BaMg2SbBi [Cm, No. 8] by DFT-PBEsol (remark: doubtful) → mean electronic dielectric constant ε∞ 11.79, n∞ (orientational average) 3.434